HSE predicts that the N(i)-Ge(Ga) complex in wurtzite GaN (lowest-energy configuration for each charge state) (remark: the pair may not be bound; not checked against measurements) has a ΔE^f (q = +2, EF = Ev, hydrostatic, ΔV/V0 = -1.5%) of 243 meV, a ΔE^f (q = +2, EF = Ev, hydrostatic, ΔV/V0 = +1.5%) of -236 meV, a ΔE_form (-2% biaxial strain, (001) plane, q = +2, EF at VBM) of 587 meV, a ΔE_form (+2% biaxial strain, (001) plane, q = +2, EF at VBM) of -297 meV, a strain-induced shift in formation energy for the lowest-energy defect orientation, uniaxial stress along [100], -1% strain, q = +2, EF = E_VBM of 135 meV and a strain-induced shift in formation energy for the lowest-energy defect orientation, uniaxial stress along [100], +1% strain, q = +2, EF = E_VBM of -45 meV.